Formula & Space group & Theory & Remark & ΔH_mix relative to TiC (Fm-3m) and TiSi (Fm-3m) [meV per atom] \\
\hline
Ti2SiC & P4/mmm & LDA (VWN) & doubtful: it includes the strain energy of another functional's geometry & 443.9 \\